With HSE06, we obtain for MgPa4O10 (I4/m) a sizes of the largest moments within atomic spheres (Pa) of 0.62 μB.
Calculations on RbPdTeO6 (P312, no. 149) with HSE06 yield a sizes of the largest moments within atomic spheres (Pd) of 0.27 μB and a sizes of the largest moments within atomic spheres (O) of 0.24 μB.
Calculations on Fr2CaZn3F12 (R-3m) with HSE06 yield a sizes of the largest moments within atomic spheres (Zn) of 0.24 μB and a sizes of the largest moments within atomic spheres (F) of 0.15 μB.
Calculations on KHgZnF6 (P-31c, no. 163) with HSE06 yield a sizes of the largest moments within atomic spheres (Hg) of 0.30 μB and a sizes of the largest moments within atomic spheres (F) of 0.20 μB.
With HSE06, we obtain for CoGaRhO4 (P4122, no. 91) a sizes of the largest moments within atomic spheres (Co) of 2.62 μB.
With HSE06, we obtain for RbMgFe2Cl8 (C2/m, no. 12) a sizes of the largest moments within atomic spheres (Fe) of 4.07 μB and a sizes of the largest moments within atomic spheres (Cl) of 0.20 μB.
Calculations on SrCu3Rh4O12 (Im-3, no. 204) with HSE06 yield a sizes of the largest moments within atomic spheres (Rh) of 0.50 μB.
Calculations on K2PaWO6 (Fm-3m) with HSE06 yield a sizes of the largest moments within atomic spheres (W) of 0.49 μB and a sizes of the largest moments within atomic spheres (Pa) of 0.10 μB.